Simulation summary

Formula & Space group & Case & Functional & Result \\
\hline
InAlMgO$_4$ & R3m, #160 & - & DFT-PBEsol & cell volume per atom 11.2 Å3/atom \\
Sc2TaNbO8 & P2 & - & DFT-PBE & cell volume per atom 11.9 Å3/atom \\
HfZrNi$_2$Si$_4$ & Pm, #6 & - & DFT-PBEsol & N(E) within ~0.2 eV of E$_F$ 0.269 states/eV per atom \\
ThGeO$_4$ & I4$_1$/amd, #141 & -1% [100] uniaxial strain & DFT-r2SCAN & calculated band gap E$_g$ 4.65 eV \\